rutile SnO2 [P42/mnm], F migration by the interstitial mechanism, path: the lowest for long-range travel along one line, charge +1
functional: r2SCAN meta-GGA
remark: a rival form or path lies close; not checked against measurements
migration volume (positive if pressure raises the barrier): 0.7 Å³
dE_m/dε for in-plane biaxial strain, (001) plane (ε > 0 in tension): -32 meV/%
smallest signed change in migration barrier per unit tensile strain over all orientations, uniaxial stress along [100]: -19 meV/%
maximum strain derivative of the migration barrier over orientations, uniaxial stress along [100] (tensile strain positive): 6 meV/%

one Ta atom on free-standing pristine monolayer 1T-PtS2, where it lands
functional: r²SCAN+rVV10
Bader charge of Ta: 2.08 e
minimum Ta–S separation: 2.31 Å
minimum Ta–Pt separation: 2.51 Å

amorphous indium gallium zinc oxide with an atomic ratio of In:Ga:Zn = 1:1:4, Zn atom (neighbours O at 1.96, 1.98, 1.99 and 2.01 Å; nearest metal Zn at 2.89 Å; 2.5 Å from the defect) at interstitial H (charge +1; as a hydroxyl; nearest metals Zn at 2.3 Å, Zn at 2.5 Å, Zn at 2.5 Å, In at 2.6 Å and Ga at 2.7 Å)
functional: LAK ΔSCF on r²SCAN geometries
remark: not checked against measurements; a learned potential made the glass; without the cell's charged background, about 0.2 eV higher per unit of positive charge
core-electron binding energy shift ΔCEBE of Zn 2p from the Zn mean in the defect-free film: 0.37 eV

H-covered 4H-SiC(000-1) with bilayer steps, reaction AlCH3(g) + H* → AlH(CH3)* (insertion in a surface bond) at a surface Si atom at a step's edge, 2.62 nm² cell
functional: ωB97M-V//r²SCAN+rVV10 with a CCSD(T) cluster correction
remark: not checked against measurements
ΔE‡ (from the adsorbed state): 1.44 eV
energy of the transition state above the separated reactants: 1.02 eV
Ea,rev: 2.14 eV

polar orthorhombic ZrO₂ with C substituting for 6.25% of the cations, stress-free, one Zr₃₀C₂O₆₄ SQS, monodomain, 1 = long axis, 3 = polarization direction with fluorite as the nonpolar reference
functional: r²SCAN+rVV10
remark: not checked against measurements
elastic stiffness C11: 338 GPa
elastic stiffness C22: 353 GPa
elastic stiffness C33: 365 GPa
elastic stiffness C23: 123 GPa
elastic stiffness C13: 111 GPa
elastic stiffness C12: 128 GPa

amorphous indium gallium zinc oxide with an atomic ratio of In:Ga:Zn = 4:2:3, Ga atom (bonded to 4 O; to 5 O without the defect; 3.45 Å from the defect) at interstitial H (charge -1; as a hydroxyl; nearest metals Ga at 2.4 Å, Zn at 2.6 Å, Zn at 2.8 Å, In at 2.9 Å and Ga at 3.0 Å)
functional: LAK on r²SCAN geometries
remark: such values missed their lab check; a learned potential made the glass; metals trap two of the electrons, and in HSE06 such forms are almost never as stable as charge +1
C_Q(⁷¹Ga): -16.5 MHz

zinc-blende SiGe [F4̄3m], C_Si-V_Si associate, alloy with ordered site occupancy, spin-only moment 0 μ_B at charge state 0, 1 μ_B at charge state -1
functional: HSE06 hybrid DFT
remark: the same atoms are lower as another defect; the spin is unsure; the carrier changes its orbital on the way; from an extrapolated curve; such barriers missed their lab check, and real ones can be far lower
electron capture barrier Eb (classical, CCD, initial charge state q = 0): 0.88 eV

pair of neutral N and Sc atoms in vacuum, lowest electronic state found, relative to the separated-atom limit
functional: scalar-relativistic r²SCAN
remark: not checked against measurements
interatomic potential energy U(r) at r = 0.35 Å: 942.3 eV
interatomic potential energy U(r) at r = 0.4 Å: 683.2 eV
interatomic potential energy U(r) at r = 0.45 Å: 510.7 eV
interatomic potential energy U(r) at r = 0.6 Å: 215.4 eV
interatomic potential energy U(r) at r = 0.7 Å: 118.4 eV
interatomic potential energy U(r) at r = 0.8 Å: 64.71 eV

(1̄11) facet of monoclinic HfO₂ hydroxylated to 2.3 terminal and 2.3 bridging OH sites per nm², band of the bend of OH bonded to two Hf (the higher in wavenumber of 2 such; 2 modes per cell) at the reacting site before the step OH* + EtSH → SEt* + H2O, computational cell 1.3 nm² in area
functional: DFT (PBEsol)
remark: not checked against measurements; rough, from few k-points
in-plane IR intensity per cell (x + y): 210 km/mol

amorphous InGaZnO₄ (a-InGaZnO₄), O atom (neighbours Zn at 1.95 Å (which has 5 O), Zn at 2.00 Å (4 O), In at 2.05 Å (6 O); 3.69 Å from the defect) at an O vacancy holding one H (charge -1; as H on metal; the missing O was bonded to 1 In and 2 Zn; nearest metals Zn at 1.9 Å, In at 2.2 Å, Zn at 2.4 Å, Ga at 3.0 Å and Zn at 3.5 Å)
functional: LAK on r²SCAN geometries
remark: such values missed their lab check; a learned potential made the glass; metals trap two of the electrons, and in HSE06 such forms are almost never as stable as charge +1
C_Q (e²qQ/h) of ¹⁷O: 4.16 MHz
ηQ: 0.50

clean Si(001)-(2×1) surface, band of the antisymmetric C-H stretch of CH3 bonded to Si (2 modes per cell) at the reacting site after the step SiH3CH3(g) → SiH2CH3* + H* (at the two atoms of one dimer (bare Si and bare Si)), computational cell 2.4 nm² in area
functional: DFT (PBEsol)
remark: the product may have lower forms
intensity-weighted mean harmonic frequency: 3041 cm-1

vacuum-separated Hf₀.₅Zr₀.₅O₂ (001) slab containing 8 cation planes and constructed from the non-centrosymmetric orthorhombic structure (space group Pca2_1), c as the polar axis, Hf and Zr alternating plane by plane, 1 by 2 supercell of area 53 Å² with 1 O²⁻ shifted to its positive face from its negative face
functional: r²SCAN on r²SCAN+rVV10 geometries
remark: not checked against measurements; rough, as the bare film leaves this phase
reaction energy per pair of charges placed on the surfaces, relative to the clean slab (negative if favourable): 1.931 eV

Pt(111) (clean surface), MoCl5 adsorbed on a full inhibitor layer of ethanol (bound by EtOH → C2H5O* + ½ H2; 4.2 per nm²), cell footprint 1.67 nm², gas pressure set to 10 Pa
functional: transition-state theory on rev-vdW-DF2//r²SCAN+rVV10
remark: not checked against measurements; the reference layer relaxed to a lower form; with estimated vibrations
common logarithm of the fraction of sites occupied by the intact molecule at equilibrium at 400 °C, disregarding reactions: -8.8

gaseous Mo(PH3), name: (phosphine)molybdenum
functional: ωB97X-D3(BJ)
remark: a species has a lower, rearranged form
Hirshfeld atomic charge of Mo: -0.12 e
Hirshfeld fragment charge q(phosphine): 0.12 e
Hirshfeld spin population ρ_spin(Mo): 5.70
net spin on coordinated PH₃ by Hirshfeld partitioning: 0.30

the gas-phase reaction MoF4 + NH3 → MoF3(NH2) + HF
functional: ωB97M-V//PBE0-D3(BJ)
remark: not checked against measurements; the saddle lies below the separated products; the barrier from the reactants' complex may be much higher
apparent enthalpy barrier of the single step at 298 K, relative to infinitely separated reactants: 20.7 kJ/mol
ΔG^‡ at 298 K, 1 bar for one step, referenced to isolated reactants: 60 kJ/mol
ΔG^‡ at 500 K, 1 bar for one step, referenced to isolated reactants: 88 kJ/mol
ΔG^‡ at 700 K, 1 bar for one step, referenced to isolated reactants: 115 kJ/mol

the gas-phase reaction Zn(C2H5)(dmap) → ZnH(C2H5) + CH3N(CH3)CH2C(CH3)O, dmap: 1-dimethylamino-2-propoxide
functional: transition-state theory on ωB97M(2)//PBE0-D3(BJ) with Lindemann falloff
remark: the same calculation in ωB97M-V missed its lab check on main-group rates; the saddle lies below the separated products
log10 of the pressure-dependent rate constant in s⁻¹ at 300 °C and 100 Pa of N₂: -0.2

gaseous GeCl3(dmae), name: trichloro(2-dimethylaminoethoxy)germane
functional: ωB97X-D3(BJ)
smallest angle between Ge–Cl and Ge–N bonds at the same Ge atom: 85 °
widest Cl–Ge–N angle: 170 °
smallest angle between Ge–Cl and Ge–O bonds at the same Ge atom: 93 °
widest Cl–Ge–O angle: 129 °
N–Ge–O valence angle: 79 °

pair of neutral Ir and Pt atoms in vacuum, CM-frame energies, classical scattering off the repulsive wall of the lowest electronic state found
functional: scalar-relativistic CCSD(T)
remark: not checked against measurements; less sure, as one determinant describes the pair poorly
momentum-transfer cross section at 100 eV: 5.42 Å²
momentum-transfer cross section at 300 eV: 3.71 Å²

gaseous GaMe2(OMe), name: methoxodimethylgallium
functional: CCSD(T)//ωB97X-D3(BJ)
remark: not checked against measurements; the ion is at best metastable
EA (adiabatic): 0.01 eV
anion VDE: 0.93 eV

dissociation of adsorbed TiCl₃ into TiCl₂* and Cl* on Al-terminated Al₃Ti(110)
functional: r²SCAN+rVV10//rev-vdW-DF2
remark: this method puts whole depositions too far uphill; may include the slab's own magnetism
reaction energy at infinite separation of the adsorbed species: 0.30 eV

reaction MoH2Cp2* + O* → MoH2(cyclo[CCHCHCHCH])(Cp)* + OH* on Mo(110)
functional: optB88-vdW//rev-vdW-DF2
remark: the same calculation in rev-vdW-DF2 missed its lab check; a lower minimum lies just before the saddle; the top lies below the separated reactants or products
E_act vs. separately adsorbed reactants: -0.03 eV

quartz-type GeO₂, point defect Tiᵢ
functional: G0W0 from r²SCAN + r²SCAN relaxation energies
remark: a lower state may be missing; less sure for a partly filled d or f shell; a charge may not be stable; the host's gap may be too narrow; not converged with the cell's size; not checked against measurements
ε(+2/+1) − Ev: 4.30 eV
ε(+1/0) − Ev: 4.29 eV

cubic Y2O3 [Ia-3], interstitial Ta
functional: r2SCAN meta-GGA
Q_Bader(Ta), q = +5: 2.89 e
Q_Bader(Ta), q = +4: 2.54 e
Q_Bader(Ta), q = +3: 2.07 e
Q_Bader(Ta), q = +2: 1.54 e
Q_Bader(Ta), q = +1: 1.22 e
Q_Bader(Ta), q = 0: 0.92 e

an isolated pair of neutral Br and Hf atoms, lowest electronic state found, spin-unrestricted
functional: scalar-relativistic LDA
remark: unlike r2SCAN's
net unpaired electron count at an internuclear distance of 1.3 Å: 1